- GeSb2Te4 (R-3m), +1% uniaxial strain along [1-100]: SevenNet-l3i5 (machine-learned potential) volume 30.7 Å³/atom
- monoclinic Bi2Sb2Se3Te3 (Cm, monoclinic), +3% equibiaxial strain in (001): PBE+D3(BJ) volume 30.8 Å³/atom
- tetragonal KBiHf2O6 (P4/mmm, tetragonal): r2SCAN meta-GGA volume 13.7 Å³/atom
- trigonal V4CN3 (P3m1, trigonal), -2.25% axial strain in the [11-20] direction: r2SCAN meta-GGA volume 10.7 Å³/atom
- rhombohedral ScAl5N6 (R3, rhombohedral), +2% equibiaxial strain in (11-20): PET-OMAD-S (machine-learned potential) volume 11.3 Å³/atom
- Mo3ReS8 (Imm2), +1.2% uniaxial strain along [100]: PBE+D3(BJ) volume 17.3 Å³/atom
- ZrTiGe2 (Amm2), +1% biaxial strain in the (001) plane: PET-MAD-S 1.6 (machine-learned potential) volume 17.7 Å³/atom
- cubic Mg3ZnO4 (Pm-3m, cubic): MACE-MPA-0 (machine-learned potential) volume 9.8 Å³/atom
- delafossite LuAgO2 (R-3m), +0.5% uniaxial strain along [11-20]: PET-OMat-S (machine-learned potential) volume 15.8 Å³/atom
- tetragonal VNbO4 (P-4m2, tetragonal): MACE-MPA-0 (machine-learned potential) volume 10.3 Å³/atom
- monoclinic CoNiCuSn (P21/m, monoclinic), +1.5% axial strain in the [001] direction: DFT (PBE) volume 13.5 Å³/atom
- orthorhombic Ga3PSb2 (F222, orthorhombic): DFT-LDA volume 24.9 Å³/atom
- trigonal VGe2Sb (P3m1, trigonal): rev-vdW-DF2 volume 22.9 Å³/atom
- orthorhombic AlGaB2N4 (Amm2, orthorhombic), -1% axial strain in the [001] direction: DFT (PBEsol) volume 8.2 Å³/atom
- trigonal Cd3HgS3Se (P3m1, trigonal): Stillinger-Weber (force field) volume 25.6 Å³/atom
- MoSeTe (P-6m2): DFT-LDA volume 22.2 Å³/atom